Simulation summary

amorphous InGaZnO4 with OH (rearranged, 1.7 HF adsorbed per nm²), 1.16 nm² cell | r2SCAN+rVV10 (remark: a rebuilt layer, which a real surface needn't reach; from a provisional projection; one patch of a glass that a learned potential made) | mean ICOHP of the intact back bonds to Ga, Zn before the modification (surface O bonded to 1 H of the added atoms) -5.47 eV | mean ICOHP of the intact back bonds to Ga, Zn after the modification (surface O bonded to 1 H of the added atoms) -3.57 eV